1. MgNiPdF6 (space group P42nm): r2SCAN+U shifted to the HSE06 gap onset of direct absorption at 1 per μm 4.57 eV, theoretical onset above band gap 0.63 eV, onset of direct absorption at 10 per μm 5.69 eV, direct absorption at 589 nm 0.00 per μm, efficiency of an ideal solar cell 0.5 μm thick by direct absorption 0.0 %
2. Ca2Pd2GaAl (space group Ibam): r2SCAN resistivity times mean free path along worst axis 41.6 ×10⁻¹⁶ Ω m²
3. Na2S2O7 (space group P-1, no. 2): r2SCAN nearest neighbours (S–O) 1.44 Å, nearest neighbours (Na–O) 2.32 Å
4. ZnRhSnS4 (space group Imma, no. 74): r2SCAN volume 20 Å³/atom
5. C18H11BF2N2O2 (space group P21, no. 4): HSE06 theoretical least direct gap 2.37 eV, theoretical band gap with spin-orbit coupling 2.34 eV
6. Tl3U2PuSe6 (space group C2/m, no. 12): r2SCAN+rVV10 other spins edge below the valence band top 1.29 eV, other spins edge above the conduction band bottom 0.81 eV
7. KVMo2O8 (space group C2/c, no. 15): r2SCAN+U magnetisation 0.12 T
8. C10H8Cl3N3OS (space group P-1, no. 2): r2SCAN+rVV10 mean Bader basin volume (C) 8.0 Å³, mean Bader basin volume (H) 6.7 Å³, mean Bader basin volume (O) 13.7 Å³, mean Bader basin volume (N) 14.2 Å³, mean Bader basin volume (S) 18.7 Å³, mean Bader basin volume (Cl) 27.8 Å³
9. Sr2In (space group Cmcm, no. 63): r2SCAN formation energy -0.3 eV/atom
10. K2CeTeO6 (space group Fm-3m, no. 225): r2SCAN shifted to the HSE06 gap onset of direct absorption at 10 per μm 3.75 eV, direct absorption at 589 nm 0.00 per μm, efficiency of an ideal solar cell 0.5 μm thick by direct absorption 0.5 %
11. Ca2AuAl3 (space group P63/mmc, no. 194): r2SCAN states at the Fermi level per eV per atom of its element (Ca 3d) 0.31, states at the Fermi level per eV per atom of its element (Au 5d) 0.094, states at the Fermi level per eV per atom of its element (Al 3p) 0.21
12. Li6FeN4 (space group P42/nmc, no. 137): r2SCAN shifted to the HSE06 gap refractive index at long wavelengths 2.50, electronic permittivity 6.27, refractive index at 589 nm 2.84, birefringence at long wavelengths 0.294, birefringence at 589 nm 0.472, onset of direct absorption at 1 per μm 2.46 eV